DFT results

When the surface reaction CH3CH2OH(ads) + Cl(ads) → CH3CH2O(ads) + HCl(ads) on Mo(110) is calculated with harmonic transition-state theory on optB88-vdW//rev-vdW-DF2 (remark: the same calculation in rev-vdW-DF2 missed its lab check on barriers), the log10 of the forward rate constant in s⁻¹ at 200 °C, per site at unit coverages is 1.2, the log10 of the forward rate constant in s⁻¹ at 300 °C, per site at unit coverages is 3.3, the log10 of the forward rate constant in s⁻¹ at 400 °C, per site at unit coverages is 4.8 and the common logarithm of the rate constant of the back reaction in s⁻¹ per site, at 300 °C and unit coverages is 8.5.
When the reaction of adsorbed cyclo[C(CHCH)CHCHCHCHCH] with adsorbed O to adsorbed cyclo[C(CHC)CHCHCHCHCH] and OH on Ru(0001) is calculated with harmonic transition-state theory on RPBE//rev-vdW-DF2, the log10 of the forward rate constant in s⁻¹ at 200 °C, per site at unit coverages is -1.4, the log10 of the forward rate constant in s⁻¹ at 300 °C, per site at unit coverages is 1.2, the log10 of the forward rate constant in s⁻¹ at 400 °C, per site at unit coverages is 3.0 and the common logarithm of the rate constant of the back reaction in s⁻¹ per site, at 300 °C and unit coverages is 4.6.
We ran harmonic transition-state theory on rev-vdW-DF2 on the reaction CH3CH* → CH3C* + H* on Rh(111) (remark: this method missed its lab check on barriers) and found that its decadic logarithm of the forward rate coefficient in s⁻¹ at 200 °C is 13.0, its decadic logarithm of the forward rate coefficient in s⁻¹ at 300 °C is 13.1, its decadic logarithm of the forward rate coefficient in s⁻¹ at 400 °C is 13.1 and its common logarithm of the rate constant of the back reaction in s⁻¹ per site, at 300 °C and unit coverages is 5.7.
We ran harmonic transition-state theory on rev-vdW-DF2 on the reaction Ir(acac)3* → Ir(CH3C(O)CC(CH3)O)(acac)2* + H* on Ir(111) precovered with 15.5 Si per nm² (1.61 nm² cell, acac: acetylacetonate) (remark: this method missed its lab check on clean surfaces' barriers) and found that its decadic logarithm of the forward rate coefficient in s⁻¹ at 200 °C is 5.8, its decadic logarithm of the forward rate coefficient in s⁻¹ at 300 °C is 6.6, its decadic logarithm of the forward rate coefficient in s⁻¹ at 400 °C is 7.2 and its common logarithm of the reaction probability per molecule striking the surface from the gas at 300 °C is -6.8.
We ran harmonic transition-state theory on r2SCAN+rVV10//rev-vdW-DF2 on the reaction Ti(N(CH3)2)3(Cp)* → Ti(CH3NCH2)(N(CH3)2)2(Cp)* + H* on Si-terminated C54-TiSi2(111) (remark: the same calculation in rev-vdW-DF2 missed its lab check on barriers; the barrier may be too low, as DFT didn't follow the whole path) and found that its decadic logarithm of the forward rate coefficient in s⁻¹ at 200 °C is 2.2, its decadic logarithm of the forward rate coefficient in s⁻¹ at 300 °C is 4.0, its decadic logarithm of the forward rate coefficient in s⁻¹ at 400 °C is 5.3, its common logarithm of the rate constant of the back reaction in s⁻¹ per site, at 300 °C and unit coverages is 5.5 and its common logarithm of the reaction probability per molecule striking the surface from the gas at 300 °C is -5.3.
When CHCHC* → CHC* + CH* on Al-terminated RuAl(100) is calculated with harmonic transition-state theory on RPBE//rev-vdW-DF2, the decadic logarithm of the forward rate coefficient in s⁻¹ at 200 °C is -4.8, the decadic logarithm of the forward rate coefficient in s⁻¹ at 300 °C is -1.6, the decadic logarithm of the forward rate coefficient in s⁻¹ at 400 °C is 0.7 and the common logarithm of the rate constant of the back reaction in s⁻¹ per site, at 300 °C and unit coverages is 5.5.
We ran harmonic transition-state theory on rev-vdW-DF2 on the elementary step SiH4* → SiH3* + H* on the Si-terminated (111) surface of CoSi2 at a preadsorbed Si coverage of 16.1 nm⁻² (1.12 nm² of surface per periodic cell) (remark: this method missed its lab check on clean surfaces' barriers) and found that its decadic logarithm of the forward rate coefficient in s⁻¹ at 200 °C is 5.5, its decadic logarithm of the forward rate coefficient in s⁻¹ at 300 °C is 6.5, its decadic logarithm of the forward rate coefficient in s⁻¹ at 400 °C is 7.2, its common logarithm of the rate constant of the back reaction in s⁻¹ per site, at 300 °C and unit coverages is -0.2 and its common logarithm of the reaction probability per molecule striking the surface from the gas at 300 °C is -5.5.
We ran harmonic transition-state theory on RPBE//rev-vdW-DF2 on the elementary step SiClI* + * → SiCl* + I* on tetragonal WSi2(112) with Si termination (remark: the saddle is mainly another motion than the bond's breaking) and found that its decadic logarithm of the forward rate coefficient in s⁻¹ at 200 °C is 11.5, its decadic logarithm of the forward rate coefficient in s⁻¹ at 300 °C is 11.6, its decadic logarithm of the forward rate coefficient in s⁻¹ at 400 °C is 11.7 and its common logarithm of the rate constant of the back reaction in s⁻¹ per site, at 300 °C and unit coverages is 8.0.
We ran harmonic transition-state theory on RPBE//rev-vdW-DF2 on the reaction SiF2I* → SiF2* + I* on Si-terminated hexagonal MoSi2(10-11) (remark: the surface itself rearranges) and found that its decadic logarithm of the forward rate coefficient in s⁻¹ at 200 °C is 8.4, its decadic logarithm of the forward rate coefficient in s⁻¹ at 300 °C is 9.1, its decadic logarithm of the forward rate coefficient in s⁻¹ at 400 °C is 9.6 and its common logarithm of the rate constant of the back reaction in s⁻¹ per site, at 300 °C and unit coverages is 4.6.
When the reaction SiBrCH3* → SiCH3* + Br* on Si-terminated Mo3Si(110) is calculated with harmonic transition-state theory on r2SCAN+rVV10//rev-vdW-DF2 (remark: the same calculation in rev-vdW-DF2 missed its lab check on barriers), the decadic logarithm of the forward rate coefficient in s⁻¹ at 200 °C is 10.5, the decadic logarithm of the forward rate coefficient in s⁻¹ at 300 °C is 11.0, the decadic logarithm of the forward rate coefficient in s⁻¹ at 400 °C is 11.3 and the common logarithm of the rate constant of the back reaction in s⁻¹ per site, at 300 °C and unit coverages is 9.3.
When the reaction C2* → 2 C* on Al-terminated Al3Ti(110) is calculated with harmonic transition-state theory on rev-vdW-DF2 (remark: this method missed its lab check on barriers; the saddle has no imaginary mode on a rigid slab), the decadic logarithm of the forward rate coefficient in s⁻¹ at 200 °C is -1.6, the decadic logarithm of the forward rate coefficient in s⁻¹ at 300 °C is 0.8, the decadic logarithm of the forward rate coefficient in s⁻¹ at 400 °C is 2.6 and the common logarithm of the rate constant of the back reaction in s⁻¹ per site, at 300 °C and unit coverages is 7.1.
When CH2NH2* dissociation into CH2* and NH2* on the Co/Si-terminated CoSi(100) surface is calculated with harmonic transition-state theory on optB88-vdW//rev-vdW-DF2 (remark: the same calculation in rev-vdW-DF2 missed its lab check on barriers), the decadic logarithm of the forward rate coefficient in s⁻¹ at 200 °C is 4.5, the decadic logarithm of the forward rate coefficient in s⁻¹ at 300 °C is 6.2, the decadic logarithm of the forward rate coefficient in s⁻¹ at 400 °C is 7.4 and the common logarithm of the rate constant of the back reaction in s⁻¹ per site, at 300 °C and unit coverages is 2.3.